We ran HSE06-D3(BJ) on r2SCAN+rVV10 geometries on one Cl2 molecule on free-standing monolayer h-BN with a four-atom hole (one N and its three neighbours) whose 6 rim atoms are replaced by O (in its physisorption well) and found that its computed band gap at Γ for a periodic sheet of 68 atoms is 4.10 eV.
We ran HSE06-D3(BJ) on r2SCAN+rVV10 geometries on one Xe atom on free-standing monolayer h-BN with a six-atom hole (one ring) whose 6 rim atoms each carry one H (in its physisorption well) and found that its computed band gap at Γ for a periodic sheet of 72 atoms is 5.68 eV.
When one Ar atom on free-standing monolayer h-BN with a four-atom hole (one N and its three neighbours) whose 6 rim atoms each carry one H (at the transition state for passing through) is calculated with HSE06-D3(BJ) on r2SCAN+rVV10 geometries, the computed band gap at Γ for a periodic sheet of 74 atoms is 5.51 eV.
We ran HSE06-D3(BJ) on r2SCAN+rVV10 geometries on one C atom interacting with a free-standing 1H-WS2 monolayer containing one V_S on its top face (where it lands from below) (remark: bonds of the sheet break open) and found that its computed band gap at Γ for a periodic sheet of 80 atoms is 1.97 eV.
When one Ne atom on free-standing monolayer h-BN with a ten-atom hole (two fused rings) whose 8 rim atoms each carry one H (the relaxed defect's two sides differ, and one is called the upper, in its physisorption well on the upper side) is calculated with HSE06-D3(BJ) on r2SCAN+rVV10 geometries, the computed band gap at Γ for a periodic sheet of 94 atoms is 5.62 eV.
We ran HSE06-D3(BJ) on r2SCAN+rVV10 geometries on one HF molecule on free-standing monolayer 1H-WSe2 with two Se vacancies, one in each face and as close as they can be (in its physisorption well) (remark: the molecule can also react with the sheet) and found that its computed band gap at Γ for a periodic sheet of 79 atoms is 1.65 eV.
When a single phosphorus atom on an unsupported h-BN monolayer missing one nitrogen atom (the relaxed defect's two sides differ, and one is called the upper, where it lands from above) is calculated with HSE06-D3(BJ) on r2SCAN+rVV10 geometries, the computed band gap at Γ for a periodic sheet of 71 atoms is 5.34 eV.
We ran r2SCAN+rVV10 on one H2 molecule on free-standing monolayer 1H-MoS2 with two S vacancies, one in each face and as close as they can be (dissociated and chemisorbed) (remark: one such state, which may not be the lowest) and found that its computed band gap at Γ for a periodic sheet of 79 atoms is 0.62 eV.
We ran HSE06-D3(BJ) on r2SCAN+rVV10 geometries on a single bromine atom on an unsupported h-BN monolayer missing one nitrogen atom (the relaxed defect's two sides differ, and one is called the upper, where it lands from above) and found that its computed band gap at Γ for a periodic sheet of 71 atoms is 5.04 eV.